DFT results

gaseous MoCp(NH2)⁻, doublet, anion of: amido(cyclopentadienyl)molybdenum / ωB97X-D3(BJ) / zero-point energy 2.874 eV